We ran r2SCAN meta-GGA on Hf [P6/mmm, hexagonal] and found that its bulk modulus is 112 GPa. In experiments on Hf (P63/mmc), the bulk modulus is 111 GPa (298 K, compressibility).